Formula & Space group & Functional & Mean atomic volume [Å^3/atom] \\
\hline
trigonal MoV$_2$ & #164 & DFT (r2SCAN) & 14.0 \\